clean W(110) vs. a-Si₃N₄ bearing 4.3 NH₂/nm² and 4.3 NH/nm², initial uptake of tetrakis(dimethylamido)molybdenum after the inhibitor bis(dimethylamino)dimethylsilane (100 Pa; a layer with a one-molecule gap in each cell wherever it stays), precursor supplied at 10 Pa by transition-state theory on rev-vdW-DF2//r2SCAN+rVV10 (no better than guessing on published processes) (remark: this method missed its lab check on sticking probabilities; first steps on ideal surfaces, not a film's selectivity; one patch of a glass that a learned potential made; the reference surface relaxed to a lower form; the slab has a lower form; this approach missed its lab check on selectivity; uptake on W(110) may be too high) => log10[uptake rate on W(110) / uptake rate on Si₃N₄] at 150 °C 7.3, log10[uptake rate on W(110) / uptake rate on Si₃N₄] at 250 °C 7.2, log10[uptake rate on W(110) / uptake rate on Si₃N₄] at 350 °C 7.1